Q: What does CHGNet 0.3.0 (machine-learned potential) give for the (10-10) surface of InN (indium(III) nitride) (d_slab = 12.2 Å)?
A: The E_surf is 0.65 J/m2.